Computed values

* Er/F co-substituted anatase TiO₂ with 1 Er on the Ti sublattice and 1 F on the O sublattice per 8 f.u., lowest arrangement found, stress-free, space group Cmm2: HSE06 on r2SCAN+rVV10 geometries (remark: not checked against measurements; 4f levels left out) calculated Eg 3.7 eV